First-principles data

1. PbCuOS [P4/nmm]: TM (remark: doubtful: it includes the strain energy of another functional's geometry) formation energy -0.39 eV/atom
2. HfLi2K2S4 [C2/m]: DFT (PBEsol) (remark: without LO-TO splitting) highest zone-center phonon frequency 476 cm-1